Calculations on Pca2₁ ZrO$_2$ with 3.12% Sr on cation sites, compensated by vacancies on 1.56% of O sites ((111) thin film, in-plane biaxial strain 0%, one Zr$_{31}$SrO$_{63}$ quasirandom supercell, homogeneous ferroelectric switching with the path passing through the tetragonal polymorph) with r²SCAN (remark: not checked against measurements) yield a ferroelectric switching energy barrier of 37.8 meV per formula unit, an end-point energy difference of the switching path (final minus initial) at fixed dopant arrangement of 24.4 meV per formula unit and a spontaneous polarization P$_s$ (half the switched charge along c) of 46.5 μC/cm².

Calculations on yttrium- and silicon-doped Pca2_1 HfO$_2$ with the two dopants on 12.5% and 6.25% of the cation sites respectively and 3.12% of the O sites vacant for charge compensation (stress-free, single Hf$_{26}$Y$_4$Si$_2$O$_{62}$ special quasirandom structure, collective polarization reversal through the Pbcm intermediate with oxygen crossing the cation planes) with LDA (remark: not checked against measurements; the polar phase is strongly distorted) yield a ferroelectric switching energy barrier of 171.9 meV per formula unit, an end-point energy difference of the switching path (final minus initial) at fixed dopant arrangement of 30.4 meV per formula unit and a spontaneous polarization P$_s$ (half the switched charge along c) of 74.5 μC/cm².

Calculations on polar orthorhombic (Pca21) ZrO2 with Ge on 6.25% of the cation sites (stress-free, one quasi-random Zr30Ge2O64 cell, uniform polarization reversal with oxygen crossing the cation planes, through Pbcm) with r²SCAN (remark: not checked against measurements) yield a ferroelectric switching energy barrier of 160.8 meV per formula unit, an end-point energy difference of the switching path (final minus initial) at fixed dopant arrangement of 0.2 meV per formula unit and a spontaneous polarization P$_s$ (half the switched charge along c) of 79.0 μC/cm².

With r²SCAN, we obtain for Ca-doped polar orthorhombic (Pca2_1) HfO$_2$ with Ca on 3.12% of cation sites, compensating vacancies on 1.56% and uncompensated vacancies on 1.56% of the O sites (stress-free, single Hf$_{31}$CaO$_{62}$ special quasirandom structure, collective polarization reversal through the Pbcm intermediate with oxygen crossing the cation planes) (remark: not checked against measurements) a ferroelectric switching energy barrier of 176.6 meV per formula unit, an end-point energy difference of the switching path (final minus initial) at fixed dopant arrangement of 8.8 meV per formula unit and a spontaneous polarization P$_s$ (half the switched charge along c) of 67.7 μC/cm².

Calculations on ZrO$_2$ in its polar orthorhombic Pca2₁ form with Ge replacing 12.5% of the cations, the dopants placed on neighbouring sites (stress: 0, cell: Zr$_{28}$Ge$_4$O$_{64}$, polarization reversal path: lowest found without constraints, formula units switched: 32) with HSE06 on r2SCAN+rVV10 geometries (remark: not checked against measurements) yield a ferroelectric switching energy barrier of 5.3 meV per formula unit.

With PBEsol, we obtain for zirconium-doped Pca2_1 HfO$_2$ (75% of cation sites) with the dopants filling neighbouring cation planes perpendicular to the polar c axis successively (Zr$_{24}$Hf$_8$O$_{64}$ simulation cell under stress-free conditions, homogeneous 180° switching with the roles of the ferroelectric and spacer layers reversed) (remark: not checked against measurements; another path to the same state is lower) a ferroelectric switching energy barrier of 101.6 meV per formula unit.

With HSE06 on r2SCAN+rVV10 geometries, we obtain for Ca and Zr co-doped wurtzite GaN (8.33% and 8.33% of cation sites, respectively) (zero stress, one Ga$_{40}$Ca$_4$Zr$_4$N$_{48}$ SQS supercell, best unconstrained minimum-energy path found for switching 48 f.u.) (remark: not checked against measurements) a ferroelectric switching energy barrier of 84.2 meV per formula unit.

With r2SCAN+rVV10, we obtain for polar orthorhombic (Pca21) ZrO2 with Ni on 6.25% of the cation sites and compensating vacancies on 3.12% of the O sites (stress-free, one quasi-random Zr30Ni2O62 cell, uniform polarization reversal through the tetragonal structure) (remark: not checked against measurements) a ferroelectric switching energy barrier of 19.5 meV per formula unit, an end-point energy difference of the switching path (final minus initial) at fixed dopant arrangement of 2.6 meV per formula unit and a spontaneous polarization P$_s$ (half the switched charge along c) of 44.2 μC/cm².

With r2SCAN+rVV10, we obtain for wurtzite AlN with Lu on 33.3% of the cation sites ((0001) film at +2% biaxial strain, one quasi-random Al32Lu16N48 cell, uniform polarization reversal through the layered hexagonal structure) (remark: not checked against measurements) a ferroelectric switching energy barrier of 202.7 meV per formula unit, an end-point energy difference of the switching path (final minus initial) at fixed dopant arrangement of 1.5 meV per formula unit and a spontaneous polarization P$_s$ (half the switched charge along c) of 96.6 μC/cm².

Calculations on Sc,F-codoped polar orthorhombic HfO$_2$ (Pca2₁) with Sc on 3.12% of cation sites and F on 1.56% of anion sites (stress-free, single Hf$_{31}$ScO$_{63}$F special quasirandom structure, collective polarization reversal through the nonpolar tetragonal intermediate) with r²SCAN (remark: not checked against measurements) yield a ferroelectric switching energy barrier of 91.3 meV per formula unit, an end-point energy difference of the switching path (final minus initial) at fixed dopant arrangement of 3.5 meV per formula unit and a spontaneous polarization P$_s$ (half the switched charge along c) of 50.9 μC/cm².

With HSE06 on r2SCAN+rVV10 geometries, we obtain for wurtzite Al0.75Sc0.25N with Ga on 8.33% of the cation sites ((0001) film at +1% biaxial strain, one quasi-random Al32Sc12Ga4N48 cell, lowest unconstrained path found for polarization reversal in 48 formula units) (remark: not checked against measurements) a ferroelectric switching energy barrier of 68.5 meV per formula unit.

With HSE06 on r2SCAN+rVV10 geometries, we obtain for wurtzite Al$_{0.67}$Sc$_{0.33}$N containing 12.5 at.% lutetium relative to total cations (σ = 0, Al$_{26}$Sc$_{16}$Lu$_6$N$_{48}$ SQS (one configuration), homogeneous P reversal, wurtzite → h-BN-like → inverted wurtzite) (remark: not checked against measurements) a ferroelectric switching energy barrier of 72.9 meV per formula unit.

Calculations on Pca2₁ Hf$_{0.5}$Zr$_{0.5}$O$_2$ with 12.5% Dy on cation sites, compensated by vacancies on 3.12% of O sites (zero stress, one Hf$_{14}$Zr$_{14}$Dy$_4$O$_{62}$ SQS supercell, best unconstrained minimum-energy path found for switching 32 f.u.) with r2SCAN+rVV10 (remark: not checked against measurements) yield a ferroelectric switching energy barrier of 65.6 meV per formula unit.

With HSE06 on r2SCAN+rVV10 geometries, we obtain for Pca2₁ Hf$_{0.5}$Zr$_{0.5}$O$_2$ with 6.25% Sc on cation sites, compensated by vacancies on 1.56% of O sites ((001) layer under equibiaxial strain of +3%, one Hf$_{15}$Zr$_{15}$Sc$_2$O$_{63}$ special quasi-random cell, domain-wall-free switching through Pbcm with oxygen displaced across the cation layers) (remark: not checked against measurements) a ferroelectric switching energy barrier of 196.9 meV per formula unit.

With LDA, we obtain for wurtzite Ga0.75Sc0.25N with La on 12.5% of the cation sites (stress-free, one quasi-random Ga30Sc12La6N48 cell, lowest unconstrained path found for polarization reversal in 48 formula units) (remark: not checked against measurements) a ferroelectric switching energy barrier of 53.9 meV per formula unit.

Calculations on gadolinium- and cerium-doped Pca2_1 HfO$_2$ with the two dopants on 6.25% and 3.12% of the cation sites respectively and 1.56% of the O sites vacant for charge compensation (stress-free, single Hf$_{29}$Gd$_2$CeO$_{63}$ special quasirandom structure, collective polarization reversal through the Pbcm intermediate with oxygen crossing the cation planes) with PBEsol (remark: not checked against measurements) yield a ferroelectric switching energy barrier of 158.1 meV per formula unit, an end-point energy difference of the switching path (final minus initial) at fixed dopant arrangement of 16.7 meV per formula unit and a spontaneous polarization P$_s$ (half the switched charge along c) of 68.5 μC/cm².

With r2SCAN+rVV10, we obtain for hexagonal wurtzite AlN with a cation-site Mg fraction of 2.08% and an anion-site O fraction of 2.08% (σ = 0, Al$_{47}$MgN$_{47}$O SQS (one configuration), homogeneous P reversal, wurtzite → h-BN-like → inverted wurtzite) (remark: not checked against measurements) a ferroelectric switching energy barrier of 213.7 meV per formula unit and an end-point energy difference of the switching path (final minus initial) at fixed dopant arrangement of 0.0 meV per formula unit.

With r²SCAN, we obtain for Pca2₁ Hf$_{0.5}$Zr$_{0.5}$O$_2$ with 6.25% Gd on cation sites, compensated by vacancies on 1.56% of O sites ((111) layer under equibiaxial strain of 0%, one Hf$_{15}$Zr$_{15}$Gd$_2$O$_{63}$ special quasi-random cell, domain-wall-free switching through Pbcm with oxygen displaced across the cation layers) (remark: not checked against measurements) a ferroelectric switching energy barrier of 154.6 meV per formula unit, an end-point energy difference of the switching path (final minus initial) at fixed dopant arrangement of 4.2 meV per formula unit and a spontaneous polarization P$_s$ (half the switched charge along c) of 67.4 μC/cm².

With r2SCAN+rVV10, we obtain for wurtzite GaN containing 50 at.% scandium relative to total cations ((0001) layer under equibiaxial strain of -1%, one Ga$_{24}$Sc$_{24}$N$_{48}$ special quasi-random cell, domain-wall-free polarity inversion through the h-BN-like layered structure) (remark: not checked against measurements) a ferroelectric switching energy barrier of 228.0 meV per formula unit and an end-point energy difference of the switching path (final minus initial) at fixed dopant arrangement of 1.4 meV per formula unit.

With PBEsol, we obtain for polar orthorhombic HfO$_2$ (space group Pca2_1) with 6.25% of the cations replaced by Sc and 6.25% by Nb (stress-free, single Hf$_{28}$Sc$_2$Nb$_2$O$_{64}$ special quasirandom structure, collective polarization reversal through the nonpolar tetragonal intermediate) (remark: not checked against measurements) a ferroelectric switching energy barrier of 74.5 meV per formula unit, an end-point energy difference of the switching path (final minus initial) at fixed dopant arrangement of -0.6 meV per formula unit and a spontaneous polarization P$_s$ (half the switched charge along c) of 55.1 μC/cm².

Calculations on polar orthorhombic (Pca21) Hf0.5Zr0.5O2 ((111) film at -3% biaxial strain, one quasi-random Hf16Zr16O64 cell, uniform polarization reversal with the polar and spacer layers swapping roles) with PBEsol (remark: not checked against measurements) yield a ferroelectric switching energy barrier of 29.6 meV per formula unit and a spontaneous polarization P$_s$ (half the switched charge along c) of 59.7 μC/cm².

Calculations on Ca and Ta co-doped wurtzite AlN (8.33% and 4.17% of cation sites, respectively) (σ = 0, Al$_{42}$Ca$_4$Ta$_2$N$_{48}$ SQS (one configuration), homogeneous P reversal, wurtzite → h-BN-like → inverted wurtzite) with LDA (remark: not checked against measurements) yield a ferroelectric switching energy barrier of 148.3 meV per formula unit, an end-point energy difference of the switching path (final minus initial) at fixed dopant arrangement of 2.9 meV per formula unit and a spontaneous polarization P$_s$ (half the switched charge along c) of 126.4 μC/cm².

Calculations on wurtzite GaN containing 16.7 at.% lanthanum relative to total cations (zero stress, one Ga$_{40}$La$_8$N$_{48}$ SQS supercell, best unconstrained minimum-energy path found for switching 48 f.u.) with r2SCAN+rVV10 (remark: not checked against measurements) yield a ferroelectric switching energy barrier of 65.9 meV per formula unit.

Calculations on polar orthorhombic (Pca21) HfO$_2$ with Ce on 6.25% of the cation sites ((111) thin film, in-plane biaxial strain +2%, one Hf$_{30}$Ce$_2$O$_{64}$ quasirandom supercell, homogeneous ferroelectric switching with the path passing through the tetragonal polymorph) with PBEsol (remark: not checked against measurements) yield a ferroelectric switching energy barrier of 48.7 meV per formula unit, an end-point energy difference of the switching path (final minus initial) at fixed dopant arrangement of -2.7 meV per formula unit and a spontaneous polarization P$_s$ (half the switched charge along c) of 46.6 μC/cm².

Calculations on polar orthorhombic (Pca21) ZrO2 with Si on 6.25% of the cation sites ((001) film at -2% biaxial strain, one quasi-random Zr30Si2O64 cell, uniform polarization reversal through the tetragonal structure) with r2SCAN+rVV10 (remark: not checked against measurements; the path passes a structure below both polar states) yield a ferroelectric switching energy barrier of 28.3 meV per formula unit.

With r2SCAN+rVV10, we obtain for Pca2₁ Hf$_{0.5}$Zr$_{0.5}$O$_2$ with 6.25% Mg on cation sites, compensated by vacancies on 3.12% of O sites (zero stress, single Hf$_{15}$Zr$_{15}$Mg$_2$O$_{62}$ SQS cell, homogeneous polarization switching with polar and spacer layers interchanged) (remark: not checked against measurements) a ferroelectric switching energy barrier of 51.9 meV per formula unit, an end-point energy difference of the switching path (final minus initial) at fixed dopant arrangement of 38.3 meV per formula unit and a spontaneous polarization P$_s$ (half the switched charge along c) of 45.1 μC/cm².

Calculations on wurtzite GaN containing 16.7 at.% lutetium relative to total cations ((0001) layer under equibiaxial strain of +2%, one Ga$_{40}$Lu$_8$N$_{48}$ special quasi-random cell, domain-wall-free polarity inversion through the h-BN-like layered structure) with LDA (remark: not checked against measurements) yield a ferroelectric switching energy barrier of 352.1 meV per formula unit, an end-point energy difference of the switching path (final minus initial) at fixed dopant arrangement of 0.7 meV per formula unit and a spontaneous polarization P$_s$ (half the switched charge along c) of 116.4 μC/cm².

With PBEsol, we obtain for polar orthorhombic HfO$_2$ (space group Pca2_1) with 6.25% of the cations replaced by Al and 6.25% by Nb (stress-free, single Hf$_{28}$Al$_2$Nb$_2$O$_{64}$ special quasirandom structure, collective polarization reversal through the Pbcm intermediate with oxygen crossing the cation planes) (remark: not checked against measurements) a ferroelectric switching energy barrier of 153.7 meV per formula unit, an end-point energy difference of the switching path (final minus initial) at fixed dopant arrangement of 3.3 meV per formula unit and a spontaneous polarization P$_s$ (half the switched charge along c) of 73.5 μC/cm².

Calculations on polar orthorhombic (Pca21) ZrO2 with Gd on 6.25% of the cation sites, Si on 3.12% of the cation sites and compensating vacancies on 1.56% of the O sites (stress-free, one quasi-random Zr29Gd2SiO63 cell, lowest unconstrained path found for polarization reversal in 32 formula units) with HSE06 on r2SCAN+rVV10 geometries (remark: not checked against measurements; its saddle is one of uniform reversal) yield a ferroelectric switching energy barrier of 35.1 meV per formula unit.

With HSE06 on r2SCAN+rVV10 geometries, we obtain for polar orthorhombic (Pca21) Hf0.5Zr0.5O2 with Ce on 6.25% of the cation sites ((001) film at +2% biaxial strain, one quasi-random Hf15Zr15Ce2O64 cell, lowest unconstrained path found for polarization reversal in 32 formula units) (remark: not checked against measurements; the path passes a structure below both polar states; its saddle is one of uniform reversal) a ferroelectric switching energy barrier of 6.3 meV per formula unit.

With PBEsol, we obtain for polar orthorhombic (Pca21) Hf$_{0.5}$Zr$_{0.5}$O$_2$ with Ge on 6.25% of the cation sites (biaxially strained (0%) (001) film, single Hf$_{15}$Zr$_{15}$Ge$_2$O$_{64}$ SQS, coherent polarization reversal by exchange of the polar and nonpolar spacer layers) (remark: not checked against measurements) a ferroelectric switching energy barrier of 32.0 meV per formula unit, an end-point energy difference of the switching path (final minus initial) at fixed dopant arrangement of -0.2 meV per formula unit and a spontaneous polarization P$_s$ (half the switched charge along c) of 45.4 μC/cm².

With LDA, we obtain for wurtzite AlN containing 25 at.% scandium relative to total cations (σ = 0, Al$_{36}$Sc$_{12}$N$_{48}$ SQS (one configuration), homogeneous P reversal, wurtzite → h-BN-like → inverted wurtzite) (remark: not checked against measurements) a ferroelectric switching energy barrier of 79.8 meV per formula unit and an end-point energy difference of the switching path (final minus initial) at fixed dopant arrangement of 3.6 meV per formula unit.